First-principles data

Crystal, Space group, System, Theory, Remark, Result
first transition state in the aqueous cleavage of the Si-N bond of Si(OH)3-NHSi(OH)3 (a cluster model of silicon nitride) by F⁻, -, "3 further explicit waters, etchant at 1 mol/L, associative path; at this point: Si-F forms", ωB97M-V/SMD//B3LYP-D4, -, "Wiberg bond index of the Si–N bond to the leaving group 0.75; intrinsic atomic orbital (IAO) charge on the Si center 1.87 e; IAO atomic charge on the departing N atom -1.22 e; WBI(Si–F, forming) 0.21"
HfZrO₄ (HZO), Pc, "magnesium substitutional on hafnium, polar orthorhombic phase, Hf and Zr in alternate (001) planes, charge -1, spin 1/2, about C1 symmetry, nucleus: Zr with 7 O at 2.01 to 2.28 Å, 2.28 Å from the atom with the most spin", HSE06, the isotropic part lacks core polarization, ⁹¹Zr dipolar hyperfine term T (A∥ = a_iso + 2T) 0.22 MHz
InGaZnO₄ (IGZO), P2/m, "hydrogen interstitial neighboring a zinc vacancy, Ga and Zn ordered in rows, charge -1, atom: O with 2 Ga at 1.85 Å and 1 Zn at 2.17 Å, 2.0 Å from the defect", HSE06 ΔSCF on r2SCAN geometries, such values missed their lab check, O 1s BE shift referenced to the same crystallographic site in the pristine host -1.03 eV; O 1s core-level binding energy shift relative to the average over O sites in the perfect crystal -0.76 eV
CH₃CH(CH₂)CH₃ ligand loss from adsorbed Al(CH₃CH(CH₂)CH₃)(acac) giving surface-bound Al(acac) and CH₃CH(CH₂)CH₃ species on NiAl(110) (Al/Ni-terminated), -, acac: acetylacetonate, rev-vdW-DF2, -, "TS Al···C distance (bond cleavage) 2.88 Å; transition-state imaginary-mode wavenumber with immobile slab atoms, sign dropped 54 cm^-1; transition-state net Bader charge of the adsorbate 0.37 e; ZPE(TS) − ZPE(reactant state) 0.00 eV"
a free-standing (001) film of 6 cation layers cut from tetragonal (P42/nmc) HfO2, -, "indexed on a 3.6 × 3.6 × 5.2 Å cell, at -3% biaxial strain, bare", one-shot HSE06 on r2SCAN+rVV10 orbitals and geometries, not checked against measurements; the k-mesh can miss a band edge, IP (average of both sides) 8.87 eV; electron affinity averaged over both surfaces 3.10 eV; computed energy band gap (counting any surface states) 5.8 eV
wurtzite CoO(0001) with 5.7 bridging OH per nm² (a model of cobalt's native oxide), -, "H2O adsorbed on a full inhibitor layer of aniline (bound by aniline + OH* → C6H6N* + H2O; 3.6 per nm²), 1.40 nm² cell", rev-vdW-DF2//r2SCAN+rVV10, r2SCAN+rVV10 missed its lab check on layers' densities and losses; includes a rearrangement of the surface; this method nearly closes the oxide's gap, non-dissociative adsorption energy (negative if bound) -0.78 eV
the reaction COOH* → CO2* + H* on Co(0001), -, -, harmonic transition-state theory on r2SCAN+rVV10//rev-vdW-DF2, the same calculation in rev-vdW-DF2 missed its lab check on barriers, "log10 of the rate constant of the forward reaction in s⁻¹ at 200 °C 3.1; log10 of the rate constant of the forward reaction in s⁻¹ at 300 °C 5.0; log10 of the rate constant of the forward reaction in s⁻¹ at 400 °C 6.3; lg(k_rev/s⁻¹) at 300 °C, site-normalised, unit coverages 1.0"
YAG (YAG), Ia3̄d, "titanium substitutional on aluminum, on the 16a site with 6 O neighbours at a mean 1.92 Å", G0W0@r2SCAN + r2SCAN relaxation energies, less sure for a partly filled d or f shell; the host's gap may be too narrow; not converged with the cell's size; not checked against measurements, ε(+1/0) − E_v 4.68 eV
"amorphous multicomponent oxide with In, Ga and Zn cations in a mole ratio of 1:2:1", -, "O atom (bonded to 4 Zn; 2.70 Å from the defect) at interstitial H (charge -1; as a hydroxyl; nearest metals Zn at 2.4 Å, Ga at 2.5 Å, Zn at 2.6 Å, Ga at 2.7 Å and Zn at 2.7 Å)", r²SCAN, "not checked against measurements; a learned potential made the glass; it may ionize in a larger cell; metals trap two of the electrons, and in HSE06 such forms are almost never as stable as charge +1; without the cell's charged background, about 0.2 eV higher per unit of positive charge; with the core hole its sign may differ", initial-state contribution to the O 1s binding energy shift from the average over O atoms in the defect-free film -0.08 eV; initial-state ΔBE(O 1s) vs. the same atom without the defect -0.19 eV
a-SiO₂ with an OH site density of 4.1 sites/nm², -, "reaction O-H* + HfCpCl3 → O-HfCl3* + CpH (HfCpCl3 = trichloro(cyclopentadienyl)hafnium) at a full inhibitor layer of acetic acid (bound by AcOH + OH* → C2H3O2* + H2O; 3.4 per nm²), 1.45 nm² cell, gas at 10 Pa", transition-state theory on rev-vdW-DF2//r2SCAN+rVV10, not checked against measurements; one patch of a glass that a learned potential made; the slab has a lower form; with estimated vibrations, "lg(r_net / s⁻¹) per site, competing pathways excluded, T = 150 °C -21.9; lg(r_net / s⁻¹) per site, competing pathways excluded, T = 250 °C -18.2; lg(r_net / s⁻¹) per site, competing pathways excluded, T = 350 °C -15.6"
the reactant complex of the gas-phase ligand exchange AlH(CH3)2 + AlCl3 → AlH(CH3)Cl + Al(CH3)Cl2, -, singlet, PBE0-D3(BJ)//ωB97X-D3(BJ), not checked against measurements, enthalpy at 298 K with respect to the infinitely separated reactants -155.1 kJ mol⁻¹
bare Mo(110) slab, -, "Mo(CO)6 adsorbed on a full inhibitor layer of acetylacetone (enol) (bound by Hacac → C5H7O2* + ½ H2; 3.3 per nm²), less one molecule per cell,, 1.54 nm² cell", transition-state theory on r2SCAN+rVV10, not checked against measurements; with estimated vibrations, "activation energy for molecular desorption from the Arrhenius equation at 250 °C 0.41 eV; lg(A/s⁻¹) for desorption of the undissociated molecule, T = 250 °C 16.4; log10 k_des (k_des in s⁻¹) for desorption of the intact molecule at 150 °C 11.5; log10 k_des (k_des in s⁻¹) for desorption of the intact molecule at 250 °C 12.5; log10 k_des (k_des in s⁻¹) for desorption of the intact molecule at 350 °C 13.1"